We ran r2SCAN+rVV10 on a single Au adatom on Ag(111) with both in-plane lattice constants reduced by 1.5% and found that its nearest-neighbor Ag distance at the saddle point of the minimum-barrier hop is 2.64 angstrom, its height above the topmost atom of the clean surface at the saddle point of the lowest-barrier hop is 2.06 angstrom, its Bader charge at the saddle point of the lowest-barrier hop is -0.31 e and its magnitude of the adatom's Hirshfeld spin moment at the transition state of the lowest-barrier hop is 0.00 μ_B.